Compound; Method; Remark; Bond dissociation energy D_0 [eV]
reaction W(CO)2(NO)(g) → W(CO)(NO)(g) + CO(g); PBE0-D3(BJ)//ωB97X-D3(BJ); not checked against measurements; 2.19